Task: estimate the GGA-PBEsol result for NbTaCN (P3m1) (remark: without LO-TO splitting).
Answer: highest optical phonon frequency at Γ 664 cm^-1